Calculated properties

HP-SnPdLa, +1.5% [11-20] uniaxial strain / GGA-PBEsol / near-Fermi-level density of states (DOS, window half-width ≈ 0.2 eV) 0.286 states/eV per atom / strain-induced change in total energy 1.544 meV atom⁻¹ / longitudinal stress in uniaxial tension (+) or compression (−) 1.455 GPa
Sr2GaO4 (strontium gallium oxide) in I4/mmm, lattice fixed to that of Sr2AlO4 / v2-sregTM (remark: doubtful: the average over energy may be far from the value at the Fermi level itself, and can even change the other way) / near-Fermi-level density of states (DOS, window half-width ≈ 0.2 eV) 1.356 states/eV per atom